Calculated properties

Ga₂SeS (R3m), ultrathin sheet, 1 layer | PBEsol+D3(BJ) (remark: doubtful) | electron affinity: 3.90 eV
Ge₂Si(001) slab (Cmcm), 16.4 Å film, hydrogen-capped | PBE | electron affinity: 4.02 eV
Y2Sc3N5 (Immm), (010) surface, 7.0 Å film | PBEsol | electron affinity: 3.22 eV
alpha-cristobalite-like CO₂(001) slab, 5.6 Å film | PBEsol | electron affinity: 3.65 eV
SnCO₄(100) slab (I4̄), 7.3 Å film | PBE+D3 | electron affinity: 5.76 eV
Pb5S2Se2Te (I4mm), (100) surface, 8.6 Å film | PBEsol | electron affinity: 3.76 eV
yttrium oxide Y₂O₃ (Pccn), (010) surface, 6.1 Å film | r2SCAN | electron affinity: 2.74 eV; vs measured: Y2O3 (Ia-3): electron affinity = 1.84 eV
hafnium niobium oxide HfNbO₄ (P2₁/c), (001) surface, 10.6 Å film | LDA | electron affinity: 4.05 eV
scandium indium nitride Sc₅InN₆ (C2/m), (100) surface, 14.4 Å film | PBE | electron affinity: 3.29 eV
zinc oxide ZnO, (101̄0) surface, 11.4 Å film | PBE | electron affinity: 4.87 eV; vs measured: electron affinity = 4.6 eV (single crystal, (10-10) face, sputtered and annealed, extrapolated to time zero after annealing, ARUPS)
cadmium zinc oxide CdZnO₂ (R3m), (112̄0) surface, 10.0 Å film | LDA | electron affinity: 5.32 eV
Ruddlesden-Popper Ba₂SnO₄(001) slab (I4/mmm), 13.3 Å film | PBEsol | electron affinity: 1.30 eV
scandium gallium nitride ScGaN₂ (Pmmn), (010) surface, 9.0 Å film | revTPSS | electron affinity: 2.51 eV
chalcopyrite-type ZnSnP₂(110) slab, 4.0 Å film | PBE | electron affinity: 4.13 eV; vs measured: ZnSnP2 (chalcopyrite, I-42d): electron affinity = 4.25 eV
niobium vanadium oxide NbVO₅ (Pmn2₁), (100) surface, 7.4 Å film | PBE | electron affinity: 4.91 eV
BeCd₄Se₂Te₃(010) slab (Cm), 8.6 Å film | PBEsol | electron affinity: 3.92 eV
ZrSSe (P3m1), ultrathin sheet, 2 layers | LDA (remark: doubtful) | electron affinity: 5.57 eV
pseudobrookite MgTi₂O₅(001) slab, 5.0 Å film | r2SCAN | electron affinity: 3.04 eV
rhombohedral WS₂, ultrathin sheet, 5 layers | PBE+D3(BJ) (remark: doubtful) | electron affinity: 3.91 eV
gallium aluminum oxide GaAlO₃, (0001)-oriented slab, about 9 Å thick, with Y for the outermost Ga | BLYP | electron affinity: 1.06 eV
Li₂MgPb intermetallic (P6₃/mmc), (0001) surface, 4.3 Å film | r2SCAN+D3(BJ) | electron affinity: 2.24 eV
Ga₂AlB₂P₅(112̄0) slab (R3m), 7.2 Å film | HSE06 | electron affinity: 4.10 eV
rock-salt MgS (Fm-3m), (110) surface, 20.1 Å film | r2SCAN | electron affinity: 2.91 eV
beta-Si₃N₄(0001) slab (P6₃/m), 5.9 Å film | HSE06@PBE | electron affinity: 3.41 eV; vs measured: Si3N4 (amorphous): electron affinity = 2.1 eV
Al₃PAs₂(112̄0) slab (P3m1), 4.0 Å film | PBE | electron affinity: 3.87 eV
anatase (TiO₂), (110) surface, 12.0 Å film | RPBE | electron affinity: 4.31 eV; vs measured: TiO2 (anatase, I41/amd): electron affinity = 3.9 eV
Al₂PSb(112̄0) slab (R3m), 4.1 Å film | HSE06 | electron affinity: 3.46 eV
HfSn2S6, sheet | HSEsol | electron affinity: 5.50 eV
β-Y₂Si₂O₇(110) slab, 5.4 Å film | PBEsol | electron affinity: 2.47 eV
Sn₂Ge₃SeTe₄(010) slab (Cm), 4.2 Å film | PBE (remark: doubtful: the k-mesh, or the interpolation on it, may be too coarse) | electron affinity: 3.87 eV
indium gallium nitride InGa₂N₃ (Cmc2₁), (100) surface, 14.9 Å film | WC | electron affinity: 4.78 eV
Ga₃AlAs₂Sb₂(112̄0) slab (P3m1), 10.5 Å film | PBE | electron affinity: 3.95 eV